* α-Al2O3 [R-3c], Pb on Al's site, charge 0, spin 1/2, about C3 symmetry, nucleus: Al with 6 O at 1.82 to 1.99 Å, 2.95 Å from the atom with the most spin, mean of 3 alike: hybrid DFT (HSE06) (remark: the isotropic part lacks core polarization) aluminum-27 A-tensor principal value closest to zero -3.66 MHz, principal ²⁷Al hyperfine coupling of second-largest magnitude -4.51 MHz, largest-magnitude principal component of A(²⁷Al) -4.89 MHz
* wurtzite aluminium nitride [P6$_{3}$mc], Ge$_{\mathrm{Al}}$–H$_{\mathrm{i}}$ pair, charge -1, spin 1/2, about Cs symmetry, nucleus: Al with 4 N at 1.84 to 1.91 Å, 3.3 Å from the atom with the most spin, mean of 2 alike: hybrid DFT (HSE06) (remark: this charge is never the stable one; rough, as it's sensitive to the k-mesh; the isotropic part lacks core polarization) aluminum-27 A-tensor principal value closest to zero -5.26 MHz, principal ²⁷Al hyperfine coupling of second-largest magnitude -5.96 MHz, largest-magnitude principal component of A(²⁷Al) -6.80 MHz